compound & space group & method & remark & result \\
\hline
ScInSe3 & #11 & PET-OMAD-S (machine-learned potential) & - & Hill-averaged shear modulus GH 14.40 GPa; Hill Young's modulus EH 37.28 GPa; isotropic Poisson ratio (VRH) 0.294; speed of sound (longitudinal, polycrystalline) 3.162 km/s; shear sound speed (polycrystalline) 1.708 km/s; Debye temperature from elastic constants 189.9 K \\
Cu2SnSeTe2 & Cmc21 & PBEsol & metallic, and in good metals electrons carry most of the heat; the lattice part leaves out scattering by electrons, so may be too high & minimum optical phonon frequency ω_min at the Γ point (imaginary modes negative) 30.78 cm^-1; direction-averaged lattice contribution to the thermal conductivity at 300 K 4.383 W/(m·K); orientation-averaged phonon thermal conductivity at 300 K for isotopically pure material 4.447 W/(m·K) \\